Hg4PoTe3 in #221; SCAN (remark: doubtful: it includes the strain energy of another functional's geometry); alloy formation enthalpy from the Fm-3m parent compounds HgPo and HgTe: 3.859 meV atom⁻¹